DFT results

## SnSbBr (#156)
HSE06 results
calculated E_gap: 1.5 eV